Compound	Case	Functional	Remark	Result
transition state of the gas-phase reaction Ru(cyclo[CHCHCHCHN])(EtCp) + Si(OH)3(Si(OH)3) → Ru(Si(OH)3)(EtCp) + Si(OH)3(cyclo[NCHCHCHCH])	singlet path; second reactant: a molecular model of an oxygen vacancy, which is an Si-Si bond; surface modeled: silica	ωB97X-D3(BJ)	another of the model's groups binds in the highest saddle, which may lie too low	incipient Si–N bond distance 2.16 Å; Mayer bond order of the developing silicon–nitrogen bond 0.34
third transition state in the aqueous cleavage of the Si-N bond of Si(NHSiH3)(NH2)2-NH2 (a cluster model of silicon nitride) by HF with H3PO4	3 further explicit waters, etchant at 1 mol/L, its parts already together, associative path; at this point: H transfer	B3LYP-D4/C-PCM	-	distance between the central Si and the leaving N 1.978 Å; magnitude of the imaginary frequency ν‡ 471 1/cm
second transition state in the aqueous cleavage of the Si-N bond of Si(OH)₃-NHSi(NH₂)₃ (a silicon nitride cluster model) by HF with H₃O⁺	3 further explicit waters, etchant at 1 mol/L, its parts already together, associative path; at this point: H transfer	B3LYP-D4/C-PCM	-	distance between the central Si and the leaving N 1.822 Å; magnitude of the imaginary frequency ν‡ 965 1/cm
intermediate of the gas-phase protolysis SiH(N(CH3)2)3 + HBr → SiHBr(N(CH3)2)2 + HN(CH3)2	2S + 1 = 1, sole reacting bonds: old Si-N, new H-N	ωB97X-D3(BJ)	-	length of the Si–N bond that is cleaved in the reaction 1.84 Å; Si-N Mayer bond order (bond broken by the reaction) 0.82; length of the H–Br bond that is cleaved in the reaction 1.95 Å; H-Br Mayer bond order (bond broken by the reaction) 0.49; r(Si–Br) for the bond made in the reaction 4.08 Å; bond order (Mayer) of the Si–Br bond formed on going from reactants to products 0.04
the fifth intermediate in the aqueous cleavage of the Si-N bond of SiF3-N(SiH3)2 (a cluster model of silicon nitride) by H2O2 (keeping its O-O bond)	3 further explicit waters, etchant at 1 mol/L, associative path; at this point: adduct	B3LYP-D4/C-PCM	-	distance between the central Si and the leaving N 1.968 Å
second transition state in the aqueous cleavage of the Si-N bond of Si(OH)₃-NHSi(OH)₃ (a silicon nitride cluster model) by HF with HCl	3 further explicit waters, etchant at 1 mol/L, its parts already together, associative path; at this point: Si-N breaks	B3LYP-D4/C-PCM	-	distance between the central Si and the leaving N 2.392 Å; magnitude of the imaginary frequency ν‡ 156 1/cm
third transition state for Si–N bond cleavage by aqueous OH⁻ in the silicon nitride cluster model SiF₃-NHSiH₃	2 further explicit waters, etchant at 1 mol/L, associative path; at this point: Si-N breaks and H transfer	B3LYP-D4/C-PCM	-	distance between the central Si and the leaving N 2.031 Å; magnitude of the imaginary frequency ν‡ 286 1/cm
second intermediate in the aqueous cleavage of the Si-N bond of Si(NH2)2(OH)-N(SiH3)2 (a cluster model of silicon nitride) by F⁻ with NH4⁺	3 further explicit waters, etchant at 1 mol/L, its parts already together, associative path; at this point: adduct	B3LYP-D4/C-PCM	-	distance between the central Si and the leaving N 1.750 Å; d(Si–F) of the new bond 1.653 Å; angle θ between the newly formed bond and the bond to the leaving group (LG) 112 degrees
fifth transition state in the aqueous cleavage of the Si-N bond of SiF3-NHSi(OH)3 (a cluster model of silicon nitride) by H3PO4	3 further explicit waters, etchant at 1 mol/L, associative path; at this point: Si-N breaks	B3LYP-D4/C-PCM	-	distance between the central Si and the leaving N 3.132 Å; magnitude of the imaginary frequency ν‡ 61 1/cm
intermediate no. 3 in the aqueous reaction of the H₂F₃⁻ anion that cleaves the Si-N bond of Si(NHSiH₃)(NH₂)₂-NHSiH₃, a silicon-nitride cluster model	3 further explicit waters, etchant at 1 mol/L, associative path; at this point: adduct	B3LYP-D4/C-PCM	-	distance between the central Si and the leaving N 1.824 Å